{"formula": "Al1 In1 Ni2 Pt2 Ti2", "sg": "P-4m2", "xc": "MACE-MPA-0 (machine-learned potential)", "formation energy per atom [eV/atom]": -0.7}
{"formula": "Ga3 Sn1", "sg": "Pm-3m", "xc": "MS-B86bl", "formation energy per atom [eV/atom]": 0.0}